Computed values

* amorphous mixed oxide of indium, gallium and zinc in the atomic proportions 3:2:1, O atom (neighbours Ga at 1.81 Å (which has 4 O), In at 2.14 Å (6 O), In at 2.21 Å (5 O); 3.12 Å from the defect) at an O vacancy (charge 0; the missing O was bonded to 1 In, 1 Ga and 2 Zn; nearest metals Ga at 1.7 Å, Zn at 2.0 Å, In at 2.4 Å, Zn at 2.5 Å and Ga at 3.2 Å): r2SCAN meta-GGA (remark: such values missed their lab check; a learned potential made the glass) ¹⁷O C_Q 5.31 MHz, asymmetry parameter η of the electric field gradient tensor 0.82
* amorphous mixed oxide of indium, gallium and zinc in the atomic proportions 2:3:1, O atom (bonded to 1 In and 2 Ga; 2.86 Å from the defect) at interstitial H (charge -1; as H on metal; nearest metals Ga at 1.9 Å, In at 1.9 Å, Ga at 3.0 Å, Ga at 3.2 Å and Ga at 3.3 Å): HSE06 on r²SCAN geometries (remark: such values missed their lab check; a learned potential made the glass; usually not the lowest form at this charge) ¹⁷O C_Q 5.19 MHz
* amorphous mixed oxide of indium, gallium and zinc in the atomic proportions 2:1:1, O atom (bonded to 1 In, 1 Ga and 1 Zn; 3.13 Å from the defect) at an O vacancy with one H 3.4 Å away (charge -1; as H on metal; the missing O was bonded to 3 In and 1 Zn; the metals nearest to the vacant site are Ga at 1.6 Å, In at 1.7 Å, In at 2.4 Å, Zn at 3.0 Å and In at 3.6 Å): LAK on r²SCAN geometries (remark: such values missed their lab check; a learned potential made the glass; metals trap two of the electrons, and in HSE06 such forms are almost never as stable as charge +1) ¹⁷O C_Q 4.26 MHz
* amorphous mixed oxide of indium, gallium and zinc in the atomic proportions 1:4:1, O atom (bonded to 2 In and 1 Zn; 3.84 Å from the defect) at an O vacancy holding one H (charge -1; as H on metal; the missing O was bonded to 2 Ga and 1 Zn; nearest metals Zn at 1.6 Å, Ga at 1.7 Å, Ga at 1.9 Å, Ga at 3.2 Å and Ga at 3.2 Å): LAK on r²SCAN geometries (remark: such values missed their lab check; a learned potential made the glass; metals trap two of the electrons, and in HSE06 such forms are almost never as stable as charge +1) ¹⁷O C_Q 5.02 MHz
* amorphous Ga-Zn-O with Ga:Zn = 5:1, O atom (bonded to 3 Ga; to 2 Ga and 1 Zn without the defect; 2.82 Å from the defect) at an O vacancy holding one H (charge +1; as H on metal; the missing O was bonded to 3 Ga and 1 Zn; nearest metals Ga at 1.7 Å, Ga at 2.1 Å, Ga at 2.3 Å, Zn at 2.8 Å and Ga at 3.5 Å): LAK on r²SCAN geometries (remark: such values missed their lab check; a learned potential made the glass) ¹⁷O C_Q 4.61 MHz
* amorphous In2O3, O atom (bonded to 3 In at 2.03 to 2.06 Å), defect-free, quenched sample 6: r2SCAN meta-GGA (remark: such values missed their lab check; a learned potential made the glass) ¹⁷O C_Q 4.63 MHz, asymmetry parameter η of the electric field gradient tensor 0.12
* InGaZnO<sub>4</sub> (amorphous, quench rate = 3 K/ps), O atom (bonded to 3 In and 1 Ga; 3.08 Å from the defect) at an O vacancy with one H 2.2 Å away (charge -1; as H on metal; the missing O was bonded to 1 In, 1 Ga and 2 Zn; the metals nearest to the vacant site are Ga at 1.7 Å, Zn at 1.8 Å, Zn at 2.3 Å, In at 2.4 Å and Zn at 2.9 Å): LAK on r²SCAN geometries (remark: such values missed their lab check; a learned potential made the glass; metals trap two of the electrons, and in HSE06 such forms are almost never as stable as charge +1) ¹⁷O C_Q -1.53 MHz
* amorphous In-Ga oxide (In:Ga = 1:2), O atom (bonded to 1 In and 2 Ga; to 1 In and 3 Ga without the defect; 2.74 Å from the defect) at interstitial H (charge +1; as a hydroxyl; nearest metals Ga at 2.5 Å, In at 2.6 Å, Ga at 2.6 Å, In at 2.7 Å and In at 2.9 Å): r2SCAN meta-GGA (remark: such values missed their lab check; a learned potential made the glass) ¹⁷O C_Q 4.79 MHz, asymmetry parameter η of the electric field gradient tensor 0.48
* amorphous In-Zn-O with In:Zn = 1:2, O atom (bonded to 3 In and 1 Zn; 3.40 Å from the defect) at an O vacancy with two H 4.3 Å away (charge 0; as two H on metals; the missing O was bonded to 4 In; the metals nearest to the vacant site are In at 2.2 Å, In at 2.7 Å, In at 2.7 Å, In at 2.9 Å and Zn at 3.0 Å): HSE06 on r²SCAN geometries (remark: such values missed their lab check; a learned potential made the glass; includes a lasting rearrangement of the glass) ¹⁷O C_Q 2.36 MHz
* amorphous Ga-Zn oxide (Ga:Zn = 1:5), O atom (bonded to 1 Ga and 2 Zn; 3.31 Å from the defect) at an O vacancy holding one H (charge -1; as H on metal; the missing O was bonded to 4 Zn; nearest metals Zn at 1.6 Å, Zn at 1.7 Å, Zn at 1.7 Å, Zn at 2.2 Å and Zn at 3.5 Å): r2SCAN meta-GGA (remark: such values missed their lab check; a learned potential made the glass; metals trap two of the electrons, and in HSE06 such forms are almost never as stable as charge +1) ¹⁷O C_Q 3.91 MHz, asymmetry parameter η of the electric field gradient tensor 0.78
* amorphous Ga-Zn-O with Ga:Zn = 1:1, O atom (bonded to 1 Ga and 2 Zn; 3.12 Å from the defect) at interstitial H (charge +1; as a hydroxyl; nearest metals Zn at 2.4 Å, Zn at 2.4 Å, Zn at 2.4 Å, Zn at 2.7 Å and Ga at 2.7 Å): r2SCAN meta-GGA (remark: such values missed their lab check; a learned potential made the glass) ¹⁷O C_Q 4.75 MHz, asymmetry parameter η of the electric field gradient tensor 0.59
* amorphous mixed oxide of indium, gallium and zinc in the atomic proportions 2:1:2, O atom (bonded to 2 In and 1 Ga; to 2 In and 2 Ga without the defect; 2.26 Å from the defect) at an O vacancy (charge +2; the missing O was bonded to 1 In, 1 Ga and 2 Zn; nearest metals Ga at 2.1 Å, Zn at 2.4 Å, In at 2.6 Å, Zn at 2.8 Å and In at 3.1 Å): r2SCAN meta-GGA (remark: such values missed their lab check; a learned potential made the glass; includes a lasting rearrangement of the glass) ¹⁷O C_Q 4.86 MHz, asymmetry parameter η of the electric field gradient tensor 0.54
* amorphous In-Zn-O with In:Zn = 1:1, O atom (bonded to 2 In and 2 Zn; 2.95 Å from the defect) at an O vacancy holding one H (charge +1; as H on metal; the missing O was bonded to 1 In and 2 Zn; nearest metals Zn at 1.7 Å, Zn at 1.9 Å, In at 2.2 Å, Zn at 3.3 Å and Zn at 3.5 Å): HSE06 on r²SCAN geometries (remark: such values missed their lab check; a learned potential made the glass) ¹⁷O C_Q 1.44 MHz
* amorphous In-Ga-O with In:Ga = 1:5, O atom (bonded to 4 Ga; 3.22 Å from the defect) at interstitial H (charge -1; as a hydroxyl; nearest metals Ga at 2.6 Å, In at 2.7 Å, Ga at 2.8 Å, Ga at 3.1 Å and Ga at 3.2 Å): r2SCAN meta-GGA (remark: such values missed their lab check; a learned potential made the glass; metals trap two of the electrons, and in HSE06 such forms are almost never as stable as charge +1; includes a lasting rearrangement of the glass) ¹⁷O C_Q 3.31 MHz, asymmetry parameter η of the electric field gradient tensor 0.84
* amorphous mixed oxide of indium, gallium and zinc in the atomic proportions 1:3:6, O atom (bonded to 2 Ga and 1 Zn at 1.83 to 1.96 Å), defect-free, quenched sample 6: HSE06 on r²SCAN geometries (remark: such values missed their lab check; a learned potential made the glass) ¹⁷O C_Q 5.31 MHz
* amorphous form of Ga<sub>2</sub>O<sub>3</sub>, O atom (neighbours Ga at 1.88 Å (which has 5 O), Ga at 1.89 Å (4 O), Ga at 1.95 Å (4 O); 2.91 Å from the defect) at an O vacancy (charge 0; the missing O was bonded to 3 Ga; nearest metals Ga at 2.1 Å, Ga at 2.1 Å, Ga at 2.3 Å, Ga at 3.0 Å and Ga at 3.2 Å): LAK on r²SCAN geometries (remark: such values missed their lab check; a learned potential made the glass) ¹⁷O C_Q 4.32 MHz, asymmetry parameter η of the electric field gradient tensor 0.45
* amorphous In-Ga-O with In:Ga = 3:1, O atom (bonded to 2 In and 1 Ga; 3.99 Å from the defect) at interstitial H (charge -1; as a hydroxyl; nearest metals In at 2.5 Å, Ga at 2.7 Å, In at 2.8 Å, In at 2.8 Å and In at 3.1 Å): r2SCAN meta-GGA (remark: such values missed their lab check; a learned potential made the glass; metals trap two of the electrons, and in HSE06 such forms are almost never as stable as charge +1) ¹⁷O C_Q 4.37 MHz, asymmetry parameter η of the electric field gradient tensor 0.54
* amorphous In-Zn oxide (In:Zn = 2:1), O atom (bonded to 4 In; 3.55 Å from the defect) at interstitial H (charge -1; as a hydroxyl; nearest metals Zn at 2.4 Å, In at 2.6 Å, In at 2.7 Å, Zn at 2.8 Å and In at 2.9 Å): LAK on r²SCAN geometries (remark: such values missed their lab check; a learned potential made the glass; it may ionize in a larger cell; metals trap two of the electrons, and in HSE06 such forms are almost never as stable as charge +1; includes a lasting rearrangement of the glass; the sign means little, as η is near 1) ¹⁷O C_Q -2.05 MHz
* amorphous Ga-Zn-O with Ga:Zn = 2:1, O atom (bonded to 2 Ga and 2 Zn; to 2 Ga and 1 Zn without the defect; 2.57 Å from the defect) at an O vacancy (charge +2; the missing O was bonded to 2 Ga and 1 Zn; nearest metals Ga at 2.0 Å, Ga at 2.3 Å, Zn at 2.5 Å, Ga at 3.1 Å and Ga at 3.4 Å): HSE06 on r²SCAN geometries (remark: such values missed their lab check; a learned potential made the glass; includes a lasting rearrangement of the glass; the sign means little, as η is near 1) ¹⁷O C_Q 2.94 MHz
* amorphous In-Ga-Zn oxide (In:Ga:Zn = 10:1:1), O atom (bonded to 3 In; 3.71 Å from the defect) at interstitial H (charge -1; as a hydroxyl; nearest metals In at 2.3 Å, Zn at 2.4 Å, In at 2.5 Å, In at 2.7 Å and In at 2.9 Å): HSE06 on r²SCAN geometries (remark: such values missed their lab check; a learned potential made the glass; it may ionize in a larger cell; metals trap two of the electrons, and in HSE06 such forms are almost never as stable as charge +1; includes a lasting rearrangement of the glass) ¹⁷O C_Q 4.76 MHz
* amorphous mixed oxide of indium, gallium and zinc in the atomic proportions 1:1:4, O atom (bonded to 2 Ga and 2 Zn; to 2 Ga and 1 Zn without the defect; 3.35 Å from the defect) at interstitial H (charge -1; as a hydroxyl; nearest metals Zn at 2.3 Å, Zn at 2.5 Å, Zn at 2.5 Å, Zn at 2.6 Å and Ga at 2.9 Å): r2SCAN meta-GGA (remark: such values missed their lab check; a learned potential made the glass; it may ionize in a larger cell; metals trap two of the electrons, and in HSE06 such forms are almost never as stable as charge +1; includes a lasting rearrangement of the glass) ¹⁷O C_Q 4.55 MHz, asymmetry parameter η of the electric field gradient tensor 0.57
* amorphous mixed oxide of indium, gallium and zinc in the atomic proportions 2:1:3, O atom (bonded to 1 In, 1 Ga and 1 Zn; 3.80 Å from the defect) at an O vacancy with one H 2.6 Å away (charge -1; as H on metal; the missing O was bonded to 3 In and 1 Zn; the metals nearest to the vacant site are In at 1.8 Å, Zn at 2.3 Å, In at 2.3 Å, In at 2.6 Å and Zn at 2.8 Å): HSE06 on r²SCAN geometries (remark: such values missed their lab check; a learned potential made the glass; it may ionize in a larger cell; metals trap two of the electrons, and in HSE06 such forms are almost never as stable as charge +1) ¹⁷O C_Q -5.86 MHz
* amorphous Ga-Zn oxide (Ga:Zn = 1:2), O atom (bonded to 4 Zn at 1.87 to 2.32 Å), defect-free, quenched sample 6: HSE06 on r²SCAN geometries (remark: such values missed their lab check; a learned potential made the glass) ¹⁷O C_Q 3.95 MHz
* amorphous mixed oxide of indium, gallium and zinc in the atomic proportions 4:1:1, O atom (bonded to 2 In and 1 Zn; 3.40 Å from the defect) at interstitial H (charge -1; as H on metal; nearest metals Zn at 1.6 Å, In at 2.4 Å, Ga at 2.9 Å, In at 3.0 Å and In at 3.0 Å): HSE06 on r²SCAN geometries (remark: such values missed their lab check; a learned potential made the glass; usually not the lowest form at this charge) ¹⁷O C_Q 5.53 MHz